HSE06 on r2SCAN geometries run on gallium zinc oxide (amorphous, 1 Ga per 2 Zn), Zn atom (bonded to 4 O at 1.89 to 2.02 Å) (the lower in coupling of 2 such), undefected host, quenched structure no. 7 (remark: such values missed their lab check; a learned potential made the glass) finished: nuclear quadrupole coupling constant C_Q of ⁶⁷Zn = -20.3 MHz
r2SCAN meta-GGA run on indium zinc oxide (amorphous, 1 In per 5 Zn), Zn atom (bonded to 4 O at 1.96 to 2.06 Å) (the lower in coupling of 2 such), undefected host, quenched structure no. 4 (remark: such values missed their lab check; a learned potential made the glass) finished: nuclear quadrupole coupling constant C_Q of ⁶⁷Zn = 34.2 MHz, quadrupolar asymmetry parameter η_Q = 0.18
HSE06 on r2SCAN geometries run on amorphous Ga-Zn oxide (Ga:Zn = 1:5), Zn atom (bonded to 4 O at 1.94 to 2.04 Å), defect-free, quenched sample 5 (remark: such values missed their lab check; a learned potential made the glass) finished: nuclear quadrupole coupling constant C_Q of ⁶⁷Zn = 21.0 MHz
HSE06 on r2SCAN geometries run on amorphous InGaZnO_x (In/Ga/Zn molar ratio 1/1/4), Zn atom (bonded to 4 O at 1.89 to 2.14 Å), undefected host, quenched structure no. 5 (remark: such values missed their lab check; a learned potential made the glass) finished: nuclear quadrupole coupling constant C_Q of ⁶⁷Zn = -30.3 MHz